## Mo<sub>3</sub>S<sub>5</sub>TaTe<sub>3</sub> [Pm], under uniaxial strain of +0.8% in the [100] direction
LDA results
average DOS within approximately ±0.4 eV of the Fermi level: 0.309 states/eV per atom

## O<sub>2</sub>SnZn [Imma]
PBE+D3(BJ) results
remark: without LO-TO splitting
highest Γ-point phonon frequency: 541 1/cm